Computed values

| crystal | space group | system | experimental value | method | remark | result |
|---|---|---|---|---|---|---|
| MoSiC2 | No. 186 | neutral Vac_C (next to 3 Mo and 1 Si), supercell size: 32 atoms | - | DFT (PBE) | - | density of states N(E) averaged over approximately E_F ± 0.4 eV 0.474 states/eV per atom |
| nitratine (sodium nitrate) | No. 167 | neutral Vac_Na, pure-element reservoirs, 40-atom supercell | - | revPBE+D3(BJ) | doubtful: it includes the strain energy of another functional's geometry | formation enthalpy 5.06 eV |
| ordered GeS0.5Te0.5 | No. 8 | neutral Vac_Te (site 2 of 2), supercell size: 32 atoms | - | DFT (PBEsol) | - | mean outward NN displacement Δr around the defect -0.711 Å; greatest distance moved by any host atom 3.298 Å |
| Co2NiSi6 | P-3m1 | neutral Si vacancy (next to 3 Co, 1 Ni and 6 Si), 36-atom cell | - | DFT (PBEsol) | - | mean outward NN displacement Δr around the defect -0.009 Å; greatest distance moved by any host atom 0.093 Å |
| alpha-quartz germanium dioxide(0001) | - | 7.6 Å slab | - | optB88-vdW | - | surface energy 1.20 J/m² |
| Na2LiRh3O6 | C2/m | (010) surface, 9.4 Å film | - | r2SCAN0 | - | calculated band gap 2.24 eV |
| ordered Cd0.25Hg0.25Zn0.5S | No. 6 | - | - | DFT (PBEsol) | - | atomic volume 22.0 A^3/atom |
| BiCa8Sb3O2 | No. 38 | - | - | SevenNet-0 (machine-learned potential) | - | atomic volume 26.3 A^3/atom |
| ordered In0.5Ga0.5S | No. 164 | - | - | DFT-LDA | - | calculated band gap 0.80 eV |
| VTaP2 | No. 44 | - | - | PET-OMat-S (machine-learned potential) | - | bulk elastic modulus 177 GPa |
| AlInO3 | R3c | neutral Al vacancy, 40-atom cell | - | DFT (PBE) | - | mean outward NN displacement Δr around the defect 0.196 Å; greatest distance moved by any host atom 0.296 Å |
| ordered GaSe0.5S0.5 | No. 164 | 2D sheet, 4 layers thick | - | PBE+D3(BJ) | - | cleaving energy 0.29 J/m² |
| ordered Hf0.5Ti0.5O2(100) | No. 12 | 10.1 Å slab | - | RPBE | - | electron affinity χ 3.28 eV |
| cubic indium nitride | - | As_N, 1 out of 16 | - | DFT-LDA | - | calculated occupied-unoccupied gap 0.000 eV |
| L12-ordered PtFe3 | - | Pb_Pt, 25% Pb-doped | - | DFT (PBEsol) | doubtful | change in cell volume per atom 2.142 % |
| MoHfN2(11-20) | No. 187 | 5.9 Å slab | - | revPBE | - | E_vac − E_F 3.45 eV |
| Ti2HfN3 | No. 139 | - | - | DFT (PBEsol) | - | density of states N(E) averaged over approximately E_F ± 0.2 eV 0.352 states/eV per atom; Voigt–Reuss–Hill shear modulus 183.1 GPa; Young's modulus (Voigt–Reuss–Hill average) 452.7 GPa; stiffness matrix element C11 542.3 GPa; stiffness matrix element C12 223.8 GPa; stiffness matrix element C13 116.0 GPa |
| magnesium germanium phosphide(010) | No. 33 | 4.1 Å slab | bulk MgGeP2 (sphalerite, F-43m): band gap 2.0 eV | DFT (r2SCAN) | - | calculated band gap 1.80 eV |
| Si4C3Ge | No. 38 | neutral Vac_Ge, supercell size: 32 atoms | - | LAK | - | density of states N(E) averaged over approximately E_F ± 0.4 eV 0.085 states/eV per atom |
| ordered In0.4Al0.6P0.8As0.2(11-20) | No. 160 | 8.0 Å slab | - | DFT-LDA | - | ionization potential 5.53 eV |
| Cu5Ni(110) | No. 123 | 3.6 Å slab | - | MACE-MPA-0 (machine-learned potential) | - | surface energy 1.54 J/m² |
| silicon carbide | No. 119 | P_C, +1% biaxial strain in the (001) plane, 1/16 doping | - | DFT (PBE) | - | unit-cell edge length a 3.133 Å; lattice parameter c 4.429 Å; ⟨d_NN⟩ (dopant site, 4-fold coordination) 2.178 Å; change in cell volume per atom 1.924 % |
| Zn3S2Se | P3m1 | - | - | PBE+D3 | - | calculated band gap 1.52 eV |
| GeBi2Te4 | No. 160 | 2D sheet, 1 monolayer | bulk GeBi2Te4 (R-3m): band gap 0.2 eV (0 K) | rev-vdW-DF2 | - | calculated band gap 0.39 eV |